DFT results

- CSY2 (#166): a calculation of effective masses (r²SCAN on HSE06's structure, without spin-orbit coupling) energy separation between the CBM and the opposite-spin conduction band edge 0.00 eV, interband spacing to the next-higher band at the electron band edge 4.24 eV, minimum energy spacing between the highest and second-highest valence bands near the band edge 0.00 eV, smallest principal effective mass of holes 0.48 mₑ, maximum eigenvalue of the hole effective-mass tensor 0.51 mₑ, depth of the highest opposite-spin valence state below the valence band maximum 0.00 eV
- ordered Cd0.25Zn0.75O (#156): a calculation of effective masses (r²SCAN on HSE06's structure, without spin-orbit coupling) energy separation between the CBM and the opposite-spin conduction band edge 0.00 eV, interband spacing to the next-higher band at the electron band edge 2.60 eV, minimum energy spacing between the highest and second-highest valence bands near the band edge 0.00 eV, smallest principal effective mass of holes 1.81 mₑ, maximum eigenvalue of the hole effective-mass tensor 13.06 mₑ, depth of the highest opposite-spin valence state below the valence band maximum 0.00 eV
- CuAu-ordered InAlAs2 (P-4m2): a calculation of effective masses (r²SCAN on HSE06's structure, without spin-orbit coupling) energy separation between the CBM and the opposite-spin conduction band edge 0.00 eV, interband spacing to the next-higher band at the electron band edge 0.84 eV, minimum energy spacing between the highest and second-highest valence bands near the band edge 0.00 eV, smallest principal effective mass of holes 0.37 mₑ, maximum eigenvalue of the hole effective-mass tensor 0.50 mₑ, depth of the highest opposite-spin valence state below the valence band maximum 0.00 eV
- FNbO4Zr (#17): a calculation of effective masses (r²SCAN on HSE06's structure, without spin-orbit coupling) energy separation between the CBM and the opposite-spin conduction band edge 0.00 eV, interband spacing to the next-higher band at the electron band edge 0.14 eV, minimum energy spacing between the highest and second-highest valence bands near the band edge 0.00 eV, smallest principal effective mass of holes 1.37 mₑ, maximum eigenvalue of the hole effective-mass tensor 7.31 mₑ, depth of the highest opposite-spin valence state below the valence band maximum 0.00 eV
- Ca4Ta2O9 (P-3c1): a calculation of effective masses (r²SCAN on HSE06's structure, without spin-orbit coupling) energy separation between the CBM and the opposite-spin conduction band edge 0.00 eV, interband spacing to the next-higher band at the electron band edge 0.26 eV, minimum energy spacing between the highest and second-highest valence bands near the band edge 0.00 eV, smallest principal effective mass of holes 20.09 mₑ, depth of the highest opposite-spin valence state below the valence band maximum 0.00 eV, separation ΔE between the top valence band and the next lower band at the hole band edge 0.05 eV
- AsMg2N3 (#36): a calculation of effective masses (r²SCAN on HSE06's structure, without spin-orbit coupling) energy separation between the CBM and the opposite-spin conduction band edge 0.00 eV, interband spacing to the next-higher band at the electron band edge 1.75 eV, minimum energy spacing between the highest and second-highest valence bands near the band edge 0.00 eV, smallest principal effective mass of holes 0.86 mₑ, maximum eigenvalue of the hole effective-mass tensor 3.08 mₑ, depth of the highest opposite-spin valence state below the valence band maximum 0.00 eV
- BaBrNSr (#160): a calculation of effective masses (r²SCAN on HSE06's structure, without spin-orbit coupling) energy separation between the CBM and the opposite-spin conduction band edge 0.00 eV, interband spacing to the next-higher band at the electron band edge 2.23 eV, minimum energy spacing between the highest and second-highest valence bands near the band edge 0.06 eV, smallest principal effective mass of holes 6.22 mₑ, depth of the highest opposite-spin valence state below the valence band maximum 0.00 eV, separation ΔE between the top valence band and the next lower band at the hole band edge 0.19 eV
- ordered In0.5Al0.5Te (#140): a calculation of effective masses (r²SCAN on HSE06's structure, without spin-orbit coupling) energy separation between the CBM and the opposite-spin conduction band edge 0.00 eV, interband spacing to the next-higher band at the electron band edge 2.33 eV, minimum energy spacing between the highest and second-highest valence bands near the band edge 0.78 eV, smallest principal effective mass of holes 0.26 mₑ, maximum eigenvalue of the hole effective-mass tensor 1.67 mₑ, depth of the highest opposite-spin valence state below the valence band maximum 0.00 eV